DFT results

Y₂MnB₆ (Pbam, #55)
functional: r2SCAN
density of states at the Fermi level: 0.19 per eV per atom